formula; symmetry; theory; remark; result
PbCuAsO4; P-1; r²SCAN; -; "high-frequency edge of the phonon DOS 867 cm-1; frequency of the highest longitudinal optical (LO) mode at the Γ point 867 cm-1; average phonon frequency ⟨ω⟩ 335 cm-1; T_D derived from the average phonon frequency 642 K; largest gap in the phonon spectrum 168 cm-1; phonon zero-point energy E_ZP 62.3 meV atom⁻¹"
SrY2Si3O10; P-1; r²SCAN; -; "high-frequency edge of the phonon DOS 1093 cm-1; frequency of the highest longitudinal optical (LO) mode at the Γ point 1093 cm-1; average phonon frequency ⟨ω⟩ 447 cm-1; T_D derived from the average phonon frequency 858 K; largest gap in the phonon spectrum 115 cm-1; phonon zero-point energy E_ZP 83.1 meV atom⁻¹"
Bi4Ru6O19; P1; r²SCAN; "has imaginary modes; may be too low, without LO-TO splitting"; high-frequency edge of the phonon DOS 745 cm-1
MnAl2SeS3; P1; r²SCAN; -; "high-frequency edge of the phonon DOS 484 cm-1; frequency of the highest longitudinal optical (LO) mode at the Γ point 484 cm-1; average phonon frequency ⟨ω⟩ 246 cm-1; T_D derived from the average phonon frequency 472 K; largest gap in the phonon spectrum 40 cm-1; phonon zero-point energy E_ZP 45.8 meV atom⁻¹"
Ge5Se4S; C2/m; r²SCAN; may be too low, without LO-TO splitting; high-frequency edge of the phonon DOS 226 cm-1
KSrBe2(BO3)2F; P6_3/m; r²SCAN; -; "high-frequency edge of the phonon DOS 1396 cm-1; frequency of the highest longitudinal optical (LO) mode at the Γ point 1396 cm-1; average phonon frequency ⟨ω⟩ 522 cm-1; T_D derived from the average phonon frequency 1002 K; largest gap in the phonon spectrum 196 cm-1; phonon zero-point energy E_ZP 97.2 meV atom⁻¹"
AgAlSe2; P3m1; r²SCAN; -; "high-frequency edge of the phonon DOS 385 cm-1; frequency of the highest longitudinal optical (LO) mode at the Γ point 385 cm-1; average phonon frequency ⟨ω⟩ 152 cm-1; T_D derived from the average phonon frequency 292 K; largest gap in the phonon spectrum 13 cm-1; phonon zero-point energy E_ZP 28.3 meV atom⁻¹"
LiFeGe2O6; C2/c; r²SCAN+U; -; "high-frequency edge of the phonon DOS 897 cm-1; frequency of the highest longitudinal optical (LO) mode at the Γ point 895 cm-1; average phonon frequency ⟨ω⟩ 400 cm-1; T_D derived from the average phonon frequency 768 K; largest gap in the phonon spectrum 86 cm-1; phonon zero-point energy E_ZP 74.4 meV atom⁻¹"
Sr2FeSbO6; P2_1/c; r²SCAN+U; -; "high-frequency edge of the phonon DOS 764 cm-1; average phonon frequency ⟨ω⟩ 316 cm-1; T_D derived from the average phonon frequency 606 K; largest gap in the phonon spectrum 73 cm-1; phonon zero-point energy E_ZP 58.8 meV atom⁻¹; heat capacity per unit mass at constant volume and 298 K 0.447 kJ/(kg K)"
CrSbS3; Pnma; r²SCAN+rVV10; -; "high-frequency edge of the phonon DOS 364 cm-1; frequency of the highest longitudinal optical (LO) mode at the Γ point 362 cm-1; average phonon frequency ⟨ω⟩ 220 cm-1; T_D derived from the average phonon frequency 422 K; largest gap in the phonon spectrum 0 cm-1; phonon zero-point energy E_ZP 40.9 meV atom⁻¹"
Sr2PdPtO6; R-3; r²SCAN; -; "high-frequency edge of the phonon DOS 616 cm-1; average phonon frequency ⟨ω⟩ 294 cm-1; T_D derived from the average phonon frequency 563 K; largest gap in the phonon spectrum 95 cm-1; phonon zero-point energy E_ZP 54.6 meV atom⁻¹; heat capacity per unit mass at constant volume and 298 K 0.356 kJ/(kg K)"
VS3O9; Cc; r²SCAN+U; -; "high-frequency edge of the phonon DOS 1383 cm-1; frequency of the highest longitudinal optical (LO) mode at the Γ point 1378 cm-1; average phonon frequency ⟨ω⟩ 491 cm-1; T_D derived from the average phonon frequency 942 K; largest gap in the phonon spectrum 235 cm-1; phonon zero-point energy E_ZP 91.3 meV atom⁻¹"
MgNiGeO4; Imma; r²SCAN+U; -; "high-frequency edge of the phonon DOS 792 cm-1; frequency of the highest longitudinal optical (LO) mode at the Γ point 785 cm-1; average phonon frequency ⟨ω⟩ 406 cm-1; T_D derived from the average phonon frequency 779 K; largest gap in the phonon spectrum 111 cm-1; phonon zero-point energy E_ZP 75.5 meV atom⁻¹"
TiMoTe3F; P3m1; r²SCAN+rVV10; may be too low, without LO-TO splitting; high-frequency edge of the phonon DOS 404 cm-1
RbDy2CuSe4; Cmcm; r²SCAN+rVV10; -; "high-frequency edge of the phonon DOS 217 cm-1; frequency of the highest longitudinal optical (LO) mode at the Γ point 217 cm-1; average phonon frequency ⟨ω⟩ 123 cm-1; T_D derived from the average phonon frequency 236 K; largest gap in the phonon spectrum 0 cm-1; phonon zero-point energy E_ZP 22.8 meV atom⁻¹"
Zn2GeSiN4; I-4; r²SCAN; -; "high-frequency edge of the phonon DOS 936 cm-1; frequency of the highest longitudinal optical (LO) mode at the Γ point 936 cm-1; average phonon frequency ⟨ω⟩ 459 cm-1; T_D derived from the average phonon frequency 881 K; largest gap in the phonon spectrum 83 cm-1; phonon zero-point energy E_ZP 85.4 meV atom⁻¹"